tetragonal Zn₂HgCdTe₄ [P-42m, no. 111] by DFT (PBEsol) -> heat of formation -0.3 eV per atom